Computed values

crystal & space group & method & result & measured \\
\hline
Fe$_3$Os$_2$ & R$\bar{3}$m & r2SCAN & ρ 14.03 g/cm3; energy above the lowest-energy combination of other phases 146 meV per atom; atomisation energy per atom 5.90 eV atom⁻¹; DOS(E$_F$) 0.66 per eV per atom & - \\
LiBaAl$_2$Si$_2$ & P$\bar{3}$m1 & r2SCAN & ρ 3.30 g/cm3; atomisation energy per atom 3.70 eV atom⁻¹; DOS(E$_F$) 0.24 per eV per atom & - \\
NaCuNiF$_6$ & R3 & r²SCAN+U & ρ 4.01 g/cm3; energy above the lowest-energy combination of other phases 19 meV per atom & - \\
LiLaTiO$_4$ & I$\bar{4}$ & r2SCAN & ρ 4.60 g/cm3; energy above the lowest-energy combination of other phases 116 meV per atom; atomisation energy per atom 6.30 eV atom⁻¹ & - \\
CaMgPb & F-43m & r2SCAN & ρ 4.87 g/cm3; energy above the lowest-energy combination of other phases 81 meV per atom; atomisation energy per atom 2.70 eV atom⁻¹ & - \\
K$_2$BeSnTe$_4$ & I$\bar{4}$2m & r²SCAN+rVV10 & ρ 4.70 g/cm3; energy above the lowest-energy combination of other phases 26 meV per atom; atomisation energy per atom 3.12 eV atom⁻¹ & - \\
B2 potassium iodide & - & r2SCAN & ρ 3.48 g/cm3; energy above the lowest-energy combination of other phases 60 meV per atom; atomisation energy per atom 2.70 eV atom⁻¹ & KI (Fm-3m): density 3.13 g/cm³ (theoretical density), cohesive energy 122 kcal/mol \\
MgTi$_2$Co$_4$Be & P4/mmm & PBE & ρ 6.33 g/cm3; energy above the lowest-energy combination of other phases 46 meV per atom; atomisation energy per atom 4.77 eV atom⁻¹; DOS(E$_F$) 0.18 per eV per atom & - \\